crystal; symmetry; functional; R at λ = 450 nm [%]; R at λ = 550 nm [%]; R at λ = 633 nm [%]; R at λ = 650 nm [%]
tetragonal BaMg4In2; P4_2/mnm, #136; r2SCAN; 69; 68; 67; 67
tetragonal SrMgPd2Al; I-4m2, #119; r2SCAN; 52; 71; 77; 78
hexagonal Ti6PtAs2; P-62m, #189; r2SCAN; 49; 55; 61; 61
orthorhombic AuSb2; Pnnm, #58; r²SCAN+rVV10; 65; 65; 63; 63
hexagonal Rh3Sn; P6_3/mmc, #194; r2SCAN; 60; 64; 64; 65
hexagonal CaAuAs; P6_3/mmc, #194; r2SCAN; 44; 49; 49; 47
tetragonal NbNi2Zn; P4/mmm, #123; r2SCAN; 44; 60; 64; 64
monoclinic Ca8NiAg2; C2/m, #12; r2SCAN; 62; 71; 71; 71
Mn2Pd8S; P4/mmm; r2SCAN; 58; 56; 56; 56
monoclinic Sr2IrSn2; C2/m, #12; r2SCAN; 43; 43; 44; 44
monoclinic La4PtPSe2; P2/m, #10; r²SCAN+rVV10; 27; 24; 18; 21
tetragonal Ca2AgAu4Sn3; P-4m2, #115; r2SCAN; 51; 62; 59; 59
tetragonal LaPdBeN; P4/nmm, #129; r2SCAN; 36; 35; 36; 38
cubic Ba2PdAu; Fm-3m, #225; r2SCAN; 53; 48; 47; 46
tetragonal Zr2PdZn; P4/mmm, #123; r2SCAN; 46; 57; 61; 61
tetragonal Hf2AgZn; P4mm, #99; r2SCAN; 59; 56; 53; 53